First-principles data

Measurements on undoped GaP (F-43m) find a band gap of 2.26 eV (approximate). At the HSE level, a bismuth atom occupying a phosphorus lattice site in zincblende GaP (space group #216) (substituted fraction x = 1/16) shows a calculated largest energy gap near the Fermi level of 1.821 eV and a calculated HOMO-LUMO energy gap ΔE$_{HL}$ of 1.821 eV.